Simulation summary

[DFT-HSE06] monoclinic HfO₂, point defect Nb_Hf, charge 0, spin 1/2, about C1 symmetry, nucleus: Hf with 7 O at 2.05 to 2.24 Å, 3.4 Å from the atom with the most spin (remark: hardly checked against measurements for such a metal; the isotropic part lacks core polarization): ¹⁷⁷Hf isotropic hyperfine parameter a_iso = 6.30 MHz, ¹⁷⁷Hf dipolar HFC A_dip (A∥ = A_iso + 2A_dip) = 0.51 MHz